Ba3YO4 (space group C2/m)
functional: r2SCAN
shear elastic modulus: 48 GPa
Young's modulus: 120 GPa

O9 V3 Y1 (space group #20)
functional: r2SCAN
shear elastic modulus: 27 GPa
Young's modulus: 68 GPa

Br1 H1 La1 (space group #166)
functional: r²SCAN+D4
shear elastic modulus: 12 GPa
Young's modulus: 31 GPa

O5 Ti4 (space group #87)
functional: PBEsol
shear elastic modulus: 92 GPa
Young's modulus: 242 GPa

H1 Pd4 (space group #221)
functional: r2SCAN
shear elastic modulus: 42 GPa
Young's modulus: 118 GPa

Be1 Cu2 Ge1 S4 (space group #121)
functional: r2SCAN
shear elastic modulus: 44 GPa
Young's modulus: 113 GPa

Co1 Ga1 Zr1 (space group #74)
functional: r2SCAN
shear elastic modulus: 70 GPa
Young's modulus: 178 GPa

TlCaBr<sub>3</sub> (thallium calcium bromide) (space group #63)
functional: r²SCAN+rVV10
shear elastic modulus: 11 GPa
Young's modulus: 29 GPa

Cd5 Pd6 Y1 (space group #10)
functional: r2SCAN
shear elastic modulus: 21 GPa
Young's modulus: 60 GPa

Ga1 Rh2 Ta1 (space group #139)
functional: r2SCAN
shear elastic modulus: 84 GPa
Young's modulus: 226 GPa

ordered Hf<sub>0.5</sub>Zr<sub>0.5</sub> (space group #187)
functional: LDA
shear elastic modulus: 42 GPa
Young's modulus: 113 GPa

B1 La1 Ni4 (space group #191)
functional: r2SCAN
shear elastic modulus: 71 GPa
Young's modulus: 186 GPa

ordered Hf<sub>0.375</sub>Zr<sub>0.625</sub>N (space group #166)
functional: r2SCAN
shear elastic modulus: 151 GPa
Young's modulus: 381 GPa

Li8 Mg7 O16 Rb8 Ru1 (space group #8)
functional: r2SCAN
shear elastic modulus: 17 GPa
Young's modulus: 47 GPa

Au2 In1 Mg7 (space group #12)
functional: r2SCAN
shear elastic modulus: 23 GPa
Young's modulus: 61 GPa

Bi1 Cu1 Sr1 (space group #194)
functional: r²SCAN+rVV10
shear elastic modulus: 34 GPa
Young's modulus: 82 GPa